Relaxed structures from a DFT study of acetylacetone (enol) adsorbed on bare tetragonal SrTiO3(001), SrO-ended

They can include metastable forms and reference structures, such as a clean host or a free molecule. Learned potentials proposed many of the starting structures, and made any amorphous part.

A slab (C5H8O58Sr24Ti16), relaxed in r2SCAN+rVV10 with the first 40 atoms held:
111
Lattice="11.0046 0 0 0 11.0046 0 0 0 29" pbc="T T F"
O 5.495 0.001 5
O 10.998 0.001 5
O 2.754 2.752 5
O 8.257 2.752 5
O 5.495 5.503 5
O 10.998 5.503 5
O 2.754 8.255 5
O 8.257 8.255 5
Sr 2.751 0.003 5.193
Sr 8.253 0.003 5.193
Sr 5.499 2.754 5.193
Sr 11.001 2.754 5.193
Sr 2.751 5.505 5.193
Sr 8.253 5.505 5.193
Sr 5.499 8.256 5.193
Sr 11.001 8.256 5.193
Ti 5.501 0.002 6.918
Ti 11.003 0.002 6.918
Ti 2.749 2.753 6.918
Ti 8.252 2.753 6.918
Ti 5.501 5.505 6.918
Ti 11.003 5.505 6.918
Ti 2.749 8.256 6.918
Ti 8.252 8.256 6.918
O 4.061 1.313 6.957
O 9.564 1.313 6.957
O 1.31 1.441 6.95
O 6.812 1.441 6.95
O 4.188 4.064 6.958
O 9.69 4.064 6.958
O 1.437 4.192 6.951
O 6.939 4.192 6.951
O 4.061 6.816 6.957
O 9.564 6.816 6.957
O 1.31 6.943 6.95
O 6.812 6.943 6.95
O 4.188 9.567 6.958
O 9.69 9.567 6.958
O 1.437 9.694 6.951
O 6.939 9.694 6.951
O 0.052 0.04 8.921
O 5.48 0.018 8.911
Sr 5.569 2.753 8.923
O 8.25 2.753 8.9
Sr 10.938 2.755 8.931
O 0.058 5.456 8.928
O 5.473 5.482 8.913
Sr 8.255 5.509 8.929
Sr 2.751 5.581 8.933
Sr 0.005 8.256 8.931
O 2.739 8.255 8.911
Sr 5.501 8.25 8.924
O 8.231 8.254 8.889
Sr 2.747 10.932 8.936
Sr 8.254 10.999 8.924
O 2.691 2.769 8.974
Ti 2.752 2.753 10.784
O 6.922 6.833 10.85
O 9.672 6.93 10.808
O 6.827 9.584 10.847
O 9.577 9.674 10.812
O 6.919 1.331 10.854
O 4.151 1.441 10.916
O 9.671 1.42 10.868
Ti 8.262 2.752 10.916
O 6.833 4.088 10.854
O 9.589 4.17 10.866
Ti 5.499 5.506 10.933
O 1.428 6.828 10.9
O 4.175 6.93 10.868
Ti 8.262 8.252 10.883
O 1.333 9.586 10.889
O 4.078 9.678 10.878
Ti 5.502 10.997 10.921
Ti 0.001 0.001 10.95
O 4.059 4.156 10.957
Ti 0.001 5.502 10.963
Ti 2.749 8.256 10.956
O 1.444 1.359 11.051
O 1.367 4.059 11.103
Sr 5.595 2.729 12.647
Sr 5.528 8.254 12.64
Sr 8.253 10.98 12.646
Sr 2.749 5.541 12.745
Sr 8.25 5.526 12.652
Sr 10.963 8.257 12.659
Sr 2.776 11.001 12.741
Sr 10.886 2.737 12.78
O 8.23 2.755 12.803
O 5.542 5.552 12.824
O 10.87 5.62 12.82
O 2.774 8.249 12.845
O 8.261 8.259 12.798
O 10.89 10.906 12.812
O 5.542 10.975 12.818
O 3.142 2.595 13.222
C 2.886 2.806 14.583
O 2.044 3.986 14.701
H 4.661 4.04 14.874
H 1.159 3.653 15.032
C 2.23 1.61 15.234
O 0.043 2.476 15.221
H 4.879 2.306 15.308
C 4.186 3.156 15.322
C 0.894 1.533 15.523
H 10.616 10.852 15.514
H 2.899 0.856 15.644
C 0.315 0.324 16.204
H 3.979 3.385 16.367
H 1.078 10.603 16.491
H 10.763 0.634 17.09

A slab (C5H8O58Sr24Ti16), relaxed in r2SCAN+rVV10 with the first 40 atoms held:
111
Lattice="11.0046 0 0 0 11.0046 0 0 0 29" pbc="T T F"
O 5.495 0.001 5
O 10.998 0.001 5
O 2.754 2.752 5
O 8.257 2.752 5
O 5.495 5.503 5
O 10.998 5.503 5
O 2.754 8.255 5
O 8.257 8.255 5
Sr 2.751 0.003 5.193
Sr 8.253 0.003 5.193
Sr 5.499 2.754 5.193
Sr 11.001 2.754 5.193
Sr 2.751 5.505 5.193
Sr 8.253 5.505 5.193
Sr 5.499 8.256 5.193
Sr 11.001 8.256 5.193
Ti 5.501 0.002 6.918
Ti 11.003 0.002 6.918
Ti 2.749 2.753 6.918
Ti 8.252 2.753 6.918
Ti 5.501 5.505 6.918
Ti 11.003 5.505 6.918
Ti 2.749 8.256 6.918
Ti 8.252 8.256 6.918
O 4.061 1.313 6.957
O 9.564 1.313 6.957
O 1.31 1.441 6.95
O 6.812 1.441 6.95
O 4.188 4.064 6.958
O 9.69 4.064 6.958
O 1.437 4.192 6.951
O 6.939 4.192 6.951
O 4.061 6.816 6.957
O 9.564 6.816 6.957
O 1.31 6.943 6.95
O 6.812 6.943 6.95
O 4.188 9.567 6.958
O 9.69 9.567 6.958
O 1.437 9.694 6.951
O 6.939 9.694 6.951
Sr 2.814 0.003 8.931
O 5.502 0.004 8.9
Sr 8.184 0.002 8.924
O 2.689 2.704 8.928
O 8.279 2.729 8.914
Sr 5.497 2.758 8.928
Sr 11.002 2.83 8.934
O 0.008 5.505 8.911
Sr 2.743 5.504 8.931
O 5.521 5.505 8.889
Sr 8.251 5.499 8.924
Sr 0.001 8.181 8.936
Sr 5.498 8.247 8.924
O 2.696 8.293 8.921
O 8.272 8.271 8.91
O 0.056 0.019 8.974
Ti 11.001 0.002 10.785
O 6.832 4.084 10.85
O 4.082 4.177 10.807
O 6.923 6.835 10.848
O 4.173 6.921 10.812
Ti 5.491 0.001 10.916
O 6.918 1.339 10.856
O 4.161 1.417 10.867
Ti 8.254 2.755 10.933
O 1.321 4.079 10.899
O 9.578 4.178 10.868
Ti 5.491 5.5 10.883
O 1.412 6.838 10.889
O 9.672 6.925 10.878
Ti 8.25 8.246 10.921
Ti 2.747 8.254 10.949
O 6.835 9.587 10.853
O 4.083 9.672 10.866
O 9.603 9.693 10.916
O 9.692 1.403 10.959
Ti 2.747 2.75 10.962
Ti 11.003 5.505 10.956
O 1.306 9.614 11.05
O 1.379 1.31 11.104
Sr 8.224 5.502 12.64
Sr 5.499 8.229 12.646
Sr 8.158 10.982 12.648
Sr 5.502 2.774 12.653
Sr 11.003 2.791 12.744
Sr 2.79 5.506 12.659
Sr 10.979 8.249 12.74
O 5.523 0.003 12.802
O 8.211 2.802 12.825
O 2.882 2.871 12.82
O 5.49 5.508 12.798
O 10.977 5.499 12.844
O 2.862 8.156 12.812
O 8.21 8.225 12.818
Sr 2.865 10.991 12.779
O 10.614 10.846 13.222
C 10.874 0.053 14.582
O 0.704 1.239 14.698
H 9.093 1.276 14.882
H 1.591 0.914 15.03
C 0.537 9.867 15.231
O 2.717 10.753 15.222
C 9.574 0.394 15.326
H 8.886 10.543 15.31
H 3.165 8.125 15.513
C 1.873 9.802 15.523
H 10.88 9.107 15.642
C 2.462 8.599 16.204
H 9.781 0.621 16.371
H 1.705 7.869 16.496
H 3.02 8.914 17.088

A slab (C5H8O58Sr24Ti16), relaxed in r2SCAN+rVV10 with the first 40 atoms held:
111
Lattice="11.0046 0 0 0 11.0046 0 0 0 29" pbc="T T F"
O 5.495 0.001 5
O 10.998 0.001 5
O 2.754 2.752 5
O 8.257 2.752 5
O 5.495 5.503 5
O 10.998 5.503 5
O 2.754 8.255 5
O 8.257 8.255 5
Sr 2.751 0.003 5.193
Sr 8.253 0.003 5.193
Sr 5.499 2.754 5.193
Sr 11.001 2.754 5.193
Sr 2.751 5.505 5.193
Sr 8.253 5.505 5.193
Sr 5.499 8.256 5.193
Sr 11.001 8.256 5.193
Ti 5.501 0.002 6.918
Ti 11.003 0.002 6.918
Ti 2.749 2.753 6.918
Ti 8.252 2.753 6.918
Ti 5.501 5.505 6.918
Ti 11.003 5.505 6.918
Ti 2.749 8.256 6.918
Ti 8.252 8.256 6.918
O 4.061 1.313 6.957
O 9.564 1.313 6.957
O 1.31 1.441 6.95
O 6.812 1.441 6.95
O 4.188 4.064 6.958
O 9.69 4.064 6.958
O 1.437 4.192 6.951
O 6.939 4.192 6.951
O 4.061 6.816 6.957
O 9.564 6.816 6.957
O 1.31 6.943 6.95
O 6.812 6.943 6.95
O 4.188 9.567 6.958
O 9.69 9.567 6.958
O 1.437 9.694 6.951
O 6.939 9.694 6.951
O 0.034 0.001 8.887
O 5.523 0.002 8.919
Sr 8.239 0.004 8.927
Sr 0 2.747 8.916
Sr 5.505 2.691 8.939
O 2.748 2.755 8.907
O 8.191 2.788 8.927
O 0.003 5.503 8.905
Sr 2.692 5.504 8.923
Sr 8.298 5.508 8.928
O 2.749 8.248 8.906
O 8.188 8.212 8.93
Sr 5.5 8.321 8.933
Sr 11.001 8.259 8.922
Sr 2.752 11.002 8.918
O 5.588 5.505 8.971
O 9.697 1.432 10.788
O 4.062 4.205 10.847
Ti 5.487 5.499 10.813
O 9.571 9.699 10.787
O 1.439 1.317 10.86
O 6.936 1.318 10.917
O 4.188 1.442 10.876
Ti 2.756 2.745 10.91
O 1.306 4.069 10.867
O 9.555 4.197 10.86
Ti 10.982 5.497 10.909
O 1.423 6.823 10.867
O 4.2 6.942 10.858
O 9.677 6.931 10.856
Ti 2.756 8.251 10.915
O 1.318 9.572 10.857
O 6.807 9.559 10.929
O 4.057 9.7 10.865
Ti 10.996 10.999 10.87
Ti 8.252 2.743 10.951
Ti 8.25 8.25 10.959
Ti 5.499 11.001 10.969
O 6.793 4.087 11.082
O 6.913 6.795 11.105
Sr 0.011 2.707 12.623
Sr 0.008 8.273 12.629
Sr 2.727 10.998 12.631
Sr 8.309 10.999 12.645
Sr 2.637 5.484 12.654
O 10.983 0.002 12.798
O 8.446 2.646 12.813
O 2.737 2.744 12.818
Sr 5.457 2.756 12.772
Sr 8.338 5.472 12.766
O 10.984 5.504 12.824
Sr 5.473 8.232 12.756
O 2.737 8.271 12.817
O 8.447 8.377 12.817
O 5.45 0.003 12.856
O 5.072 5.487 12.961
H 5.63 5.508 13.752
O 6.628 4.071 14.716
O 6.625 6.908 14.704
H 8.545 2.39 15.305
H 8.53 8.601 15.281
C 7.57 4.235 15.536
C 7.568 6.752 15.525
C 8.111 5.495 15.888
C 8.174 2.993 16.14
C 8.167 8 16.122
H 7.388 2.419 16.636
H 8.93 5.499 16.595
H 7.38 8.571 16.619
H 8.976 3.197 16.848
H 8.973 7.803 16.827
